Computed values

[r²SCAN + Boltzmann transport with a constant mean free path] Ru3Sn7 (Im-3m), r2SCAN structure (remark: this method missed its lab check): Hall carrier density at 295 K from the absolute value of the average Hall coefficient = 0.574 ×10²² cm⁻³, Hall mobility at 295 K divided by the mean free path in nm = 4.26 cm2/V·s